compound  system  functional  Si-Si Wiberg bond order (bond to the leaving group)  intrinsic atomic orbital charge on the central Si [e]  intrinsic atomic orbital charge on the leaving Si [e]
second transition state in the aqueous oxidation of the Si-Si bond of SiH(SiH3)(OH)-SiH3 (a cluster model of silicon) by peracetic acid with HF  3 further explicit waters, etchant at 1 mol/L, its parts already together, multistep oxidation; at this point: Si-O forms, Si-Si breaks, O-O breaks and H transfer  ωB97M-V/SMD//B3LYP-D4  0.80  0.82  0.34